DFT results

At the r²SCAN level, InP (indium phosphide) in F-43m (shear plane (111), shear direction [-1-12], remaining stresses zero) (remark: past the first instability in r2SCAN) shows an interatomic distance of the most elongated In-P neighbor pair at 31.5% applied shear strain of 2.696 Å, an interatomic distance of the most elongated In-P neighbor pair at 35% applied shear strain of 2.736 Å, an interatomic distance of the most elongated In-P neighbor pair at 36.8% applied shear strain of 2.760 Å and an interatomic distance of the most elongated In-P neighbor pair at 38.5% applied shear strain of 2.785 Å.